Computed values

reaction AlCpCl* → Al(Cp)* + Cl* on Al/Cu-terminated θ-CuAl2(101)
functional: rev-vdW-DF2
remark: this method missed its lab check
activation energy from the adsorbed reactant: 0.05 eV

the reaction Ru(CH2CHCHCH2)(CO)3* → Ru(CO)3* + CH2CHCHCH2* on Ru(0001) precovered with 7.5 CO per nm², 1.59 nm² cell
functional: optB88-vdW//rev-vdW-DF2
remark: the same calculation in rev-vdW-DF2 missed its lab check on clean surfaces' barriers; the saddle has no imaginary mode on a rigid slab
activation energy from the adsorbed reactant: 1.39 eV
saddle-point energy with respect to the gaseous reactant: -1.45 eV

the reaction Ir(MeCp)(cod)* → Ir(MeCp)* + cod* on Ir(111) precovered with 5.6 CO per nm², 1.61 nm² cell, cod: 1,5-cyclooctadiene
functional: rev-vdW-DF2
remark: this method missed its lab check on clean surfaces' barriers; a lower path, on which other bonds change too, may exist; DFT didn't follow the whole path
activation energy from the adsorbed reactant: 1.98 eV
saddle-point energy with respect to the gaseous reactant: 0.87 eV

the reaction SiCl3I* → SiCl2I* + Cl* on Mo/Si-terminated tetragonal MoSi2(110)
functional: RPBE//rev-vdW-DF2
remark: the barrier may be too low, as DFT didn't follow the whole path
activation energy from the adsorbed reactant: 0.31 eV
saddle-point energy with respect to the gaseous reactant: -0.45 eV

reaction Al(EtCp)Cl* → Al(EtCp)* + Cl* on Al/Ru-terminated RuAl(110)
functional: optB88-vdW//rev-vdW-DF2
remark: the same calculation in rev-vdW-DF2 missed its lab check; an adsorbate's ring lies on the surface, and has nearly left its metal
activation energy from the adsorbed reactant: 0.47 eV

elementary step Rh(acac)(CO)2(ads) → Rh(CO)2(ads) + acac(ads) on CO-precovered Rh(111) (3.8 CO/nm²), 1.57 nm² cell, acac: acetylacetonate
functional: RPBE//rev-vdW-DF2
activation energy from the adsorbed reactant: 1.14 eV
saddle-point energy with respect to the gaseous reactant: 0.58 eV
difference in gas-referenced transition-state energy between the covered and clean surfaces (covered − clean): 0.35 eV

dissociation of adsorbed NiCl2 into adsorbed NiCl and Cl on Ni/Si-terminated NiSi(010) (b < a < c setting)
functional: optB88-vdW//rev-vdW-DF2
remark: the same calculation in rev-vdW-DF2 missed its lab check; the saddle has no imaginary mode on a rigid slab; it probably has a faster way to split; the top lies below the separated reactants or products
activation energy from the adsorbed reactant: -0.01 eV
saddle-point energy with respect to the gaseous reactant: -3.72 eV

Ta(CH3)3Cl* → Ta(CH3)2Cl* + CH3* on Al-terminated Al3Ta(110) with 2.9 C2H5 nm⁻² preadsorbed, lateral cell area: 1.4 nm²
functional: optB88-vdW//rev-vdW-DF2
remark: the same calculation in rev-vdW-DF2 missed its lab check on clean surfaces' barriers; the saddle has no imaginary mode on a rigid slab
activation energy from the adsorbed reactant: 0.92 eV
E_a,rev (from separately adsorbed products): 0.89 eV

hydrogen loss from adsorbed Si2H6 (Si2H6* → SiH3SiH2* + H*) on the Si-terminated C54-TiSi2(111) slab carrying 1.7 preadsorbed C6H6/nm², lateral cell area: 1.82 nm²
functional: RPBE//rev-vdW-DF2
remark: an adsorbed state may be short-lived; it may split as it lands; the reactant is unbound in this method, so this means little
activation energy from the adsorbed reactant: 0.03 eV

elementary step Mo(NH3)(PF3)3* → Mo(NH3)(PF3)2* + PF3* on the Mo/N termination of β-Mo2N(001)
functional: r2SCAN+rVV10//rev-vdW-DF2
remark: the same calculation in rev-vdW-DF2 missed its lab check; a lower path, on which other bonds change too, may exist; only an estimate, as no saddle converged
activation energy from the adsorbed reactant: 0.55 eV

HfNI* dissociation to HfI* and N* on HfN(100) with mixed Hf/N termination
functional: RPBE//rev-vdW-DF2
activation energy from the adsorbed reactant: 3.59 eV

reaction C6H6* → cyclo[CCHCHCHCHCH]* + H* on Si/Ti-terminated Ti5Si3(0001)
functional: r2SCAN+rVV10//rev-vdW-DF2
remark: the same calculation in rev-vdW-DF2 missed its lab check; run without spin, with rev-vdW-DF2's change with spin added; the program warned about an electronic state
activation energy from the adsorbed reactant: 1.08 eV
saddle-point energy with respect to the gaseous reactant: -0.98 eV

SiH2Br2(ads) → SiH2Br(ads) + Br(ads) on HfSi(210) (Si termination, b < c < a setting)
functional: RPBE//rev-vdW-DF2
remark: it probably has a faster way to split
activation energy from the adsorbed reactant: 0.14 eV
saddle-point energy with respect to the gaseous reactant: -0.74 eV

SiH2Cl2* → SiHCl2* + H* on the Si-terminated Mo3Si(110) surface with 3.0 CO/nm² preadsorbed, lateral cell area: 1.35 nm²
functional: optB88-vdW//rev-vdW-DF2
remark: the same calculation in rev-vdW-DF2 missed its lab check on clean surfaces' barriers; an adsorbed state may be short-lived; it may split as it lands; the top lies below the separated reactants or products
activation energy from the adsorbed reactant: 0.12 eV

reaction Al(dmap)I* → Al(dmap)* + I* on Al-terminated Ni2Al3(10-11), dmap: 1-dimethylamino-2-propoxide
functional: optB88-vdW//rev-vdW-DF2
remark: the same calculation in rev-vdW-DF2 missed its lab check
activation energy from the adsorbed reactant: 0.27 eV

reaction Al(iPr-amd)(C2H5)* → Al(iPr-amd)* + C2H5* on Al/Cu-terminated η2-CuAl(001) (axes b < c < a), iPr-amd: N,N'-diisopropylacetamidinate
functional: RPBE//rev-vdW-DF2
activation energy from the adsorbed reactant: 0.28 eV

transfer of H from adsorbed Mo(N(CH3)2)4 to the surface, giving Mo(CH3NCH2)(N(CH3)2)3* and H*, on Mo(110) carrying 5.7 CH3 per nm², lateral cell area: 1.75 nm²
functional: optB88-vdW//rev-vdW-DF2
remark: the same calculation in rev-vdW-DF2 missed its lab check on clean surfaces' barriers
activation energy from the adsorbed reactant: 0.38 eV
difference in gas-referenced transition-state energy between the covered and clean surfaces (covered − clean): 3.00 eV

Ni(cyclo[CCHCHCHCH])(NO)* → Ni(NO)* + cyclo[CCHCHCHCH]* on Al-terminated NiAl(100)
functional: optB88-vdW//rev-vdW-DF2
remark: the same calculation in rev-vdW-DF2 missed its lab check; an adsorbate's ring lies on the surface, and has nearly left its metal; a lower path, on which other bonds change too, may exist
activation energy from the adsorbed reactant: 0.79 eV

surface reaction Nb(CH3)3Cl2(a) → Nb(CH3)2Cl2(a) + CH3(a) on Si-terminated NbSi2(10-12) with Cl preadsorbed at 7.8 atoms nm⁻², lateral cell area: 1.53 nm²
functional: rev-vdW-DF2
remark: this method missed its lab check on clean surfaces' barriers; the surface itself rearranges; an adsorbed state may be short-lived; the layer has a lower arrangement that the search missed; DFT didn't follow the whole path
activation energy from the adsorbed reactant: 0.57 eV

the reaction Al(C2H5)* → Al* + C2H5* on Al-terminated D023-ZrAl3(110)
functional: rev-vdW-DF2
remark: this method missed its lab check
activation energy from the adsorbed reactant: 0.77 eV

elementary step CH3C(O)CHCHCHCH* + * → CH2C(O)CHCHCHCH* + H* on Pt(111)
functional: RPBE//rev-vdW-DF2
activation energy from the adsorbed reactant: 1.08 eV

SiH3CH3* → SiH2CH3* + H* on Cl-precovered, Si-terminated CoSi2(111) (9.9 Cl/nm²), lateral cell area: 1.12 nm²
functional: rev-vdW-DF2
remark: this method missed its lab check on clean surfaces' barriers; the surface itself rearranges; the layer has a lower arrangement that the search missed; the layer rearranges into a higher form than its reference, and a lower one may exist; may include a further rebuilding of the surface
activation energy from the adsorbed reactant: 2.30 eV

reaction Mo((CH3)3CN)2(N(CH3)2)* → Mo((CH3)3CN)(N(CH3)2)* + (CH3)3CN* on Si-terminated Mo5Si3(110)
functional: RPBE//rev-vdW-DF2
activation energy from the adsorbed reactant: 0.36 eV